CsAuZnTe2 [C2/m], Ga substituting for Zn, 1 in 6; OFR2 (remark: doubtful: it includes the strain energy of another functional's geometry); energy of substitution: 0.9 eV
Ta2MoMn [P4/mmm], Nb substituting for Ta, 1 in 16; r2SCAN; energy of substitution: 0.2 eV
delta-Al₃Ni₂, Pt at the Al position (Pt_Al) (6-fold site), 1-in-18 replacement; PET-OMat-S (machine-learned potential); energy of substitution: 1.0 eV
Pd₄Si [Fdd2, No. 43], Sn at the Si position (Sn_Si), 1-in-6 replacement; optB88-vdW (remark: doubtful: it includes the strain energy of another functional's geometry); energy of substitution: 0.9 eV
Cs₃RbCu₂P₂ [Pm, No. 6], As at the P position (As_P) (10-fold site), 1-in-8 replacement; HSE06; energy of substitution: -0.2 eV
cinnabar-type mercury(II) selenide [P3₂21, No. 154], Sn at the Se position (Sn_Se), 1-in-12 replacement; r2SCAN+D3(BJ); energy of substitution: 1.6 eV
ScZrS [P4/nmm, No. 129], Sb at the Sc position (Sb_Sc), 1-in-8 replacement; r2SCAN+SOC; energy of substitution: 1.6 eV
Cu₆ZnGa [P6̄m2, No. 187], Li at the Ga position (Li_Ga), 1-in-6 replacement; BEEF-vdW (remark: doubtful: it includes the strain energy of another functional's geometry); energy of substitution: 0.1 eV
Ti₃GaCN [P3̄m1, No. 164], Sn at the Ga position (Sn_Ga), 1-in-8 replacement; MACE-MPA-0 (machine-learned potential); energy of substitution: 0.3 eV
SrNiSi₃ [I4mm, No. 107], Al at the Si position (Al_Si) (5-fold site), 1-in-27 replacement; PET-OMAD-S (machine-learned potential); energy of substitution: 0.4 eV
Ba₂Pt₃PdGa₄ [C222, No. 21], Sn at the Ga position (Sn_Ga) (site 3 of 3), 1-in-12 replacement; HSE06; energy of substitution: 0.1 eV
MoNiAl₁₀ [R3̄, No. 148], Pd at the Ni position (Pd_Ni), 1-in-4 replacement; PBEsol; energy of substitution: -0.7 eV
NbAu2 [P6/mmm], Ag substituting for Nb, 1 in 9; r2SCAN+SOC (remark: doubtful); energy of substitution: 1.3 eV
Fe₃Co₄Ni₅ [P2/m, No. 10], Zn at the Ni position (Zn_Ni) (site 1 of 3), 1-in-10 replacement; PBEsol; energy of substitution: 0.1 eV
Ni2In3 [P-3m1], Lu substituting for In (11-fold site), 1 in 18; r2SCAN (remark: doubtful: it includes the strain energy of another functional's geometry); energy of substitution: -0.4 eV
Sc4AsS4 [I4/m], Ga substituting for As, 1 in 4; HSE06; energy of substitution: 2.5 eV
V4ZnGeC2 [P-6m2], B substituting for C, 1 in 8; r2SCAN+SOC; energy of substitution: 0.8 eV
delafossite copper indium oxide [R3̄m, No. 166], P at the O position (P_O), 1-in-14 replacement; r2SCAN+rVV10; energy of substitution: 5.0 eV
Y₄Au₃Al [Pmm2, No. 25], Cd at the Au position (Cd_Au) (site 1 of 3), 1-in-12 replacement; r2SCAN+SOC; energy of substitution: 1.4 eV
aluminum orthovanadate [F4̄3m, No. 216], Pb at the Al position (Pb_Al), 1-in-8 replacement; r2SCAN+rVV10 (remark: doubtful: it includes the strain energy of another functional's geometry); energy of substitution: 6.2 eV
Mg₃Y₃PtPd₂ [P31m, No. 157], Sn at the Mg position (Sn_Mg), 1-in-9 replacement; MS0 (remark: doubtful: it includes the strain energy of another functional's geometry); energy of substitution: -0.9 eV
Ti₂Ir₂Co₂ZnGa [P4̄m2, No. 115], Li at the Zn position (Li_Zn), 1-in-4 replacement; r2SCAN+rVV10 (remark: doubtful: it includes the strain energy of another functional's geometry); energy of substitution: 0.7 eV
Zr₆RuTe₂ [P31m, No. 157], Se at the Te position (Se_Te), 1-in-6 replacement; r2SCAN+SOC (remark: doubtful: it includes the strain energy of another functional's geometry); energy of substitution: -0.5 eV
WV₂IrO₈ [Imm2, No. 44], Mo at the vanadium position (Mo_V) (site 2 of 2), 1-in-6 replacement; HSE06; energy of substitution: 2.4 eV
Ni6CuIn5 [P-6m2], Zn substituting for In (site 2 of 4), 1 in 15; r2SCAN+rVV10; energy of substitution: 0.2 eV
L10 AuCu, Cd at the Au position (Cd_Au), 1-in-16 replacement; r2SCAN+SOC; energy of substitution: 0.1 eV
Ge₂SnTe₄ [P1̄, No. 2], Sb at the Ge position (Sb_Ge), 1-in-10 replacement; r2SCAN; energy of substitution: -0.2 eV
stannite Cu2CdGeSe4 [I-42m], Ga substituting for Ge, 1 in 4; PET-MAD-S 1.6 (machine-learned potential); energy of substitution: -1.0 eV
Hf₄Zr₂C₅ [R3̄m, No. 166], vanadium at the Hf position (site 1 of 2), 1-in-12 replacement; PET-OMAD-S (machine-learned potential); energy of substitution: -0.3 eV
rhombohedral trinickel carbide, Ta at the Ni position (Ta_Ni), 1-in-24 replacement; r2SCAN; energy of substitution: -0.2 eV
C40 tantalum disilicide [P6₄22, No. 181], La at the Ta position (La_Ta), 1-in-18 replacement; r2SCAN; energy of substitution: 4.1 eV
Zr3TiN [R-3m], C substituting for N, 1 in 7; SevenNet-0 (machine-learned potential); energy of substitution: 2.1 eV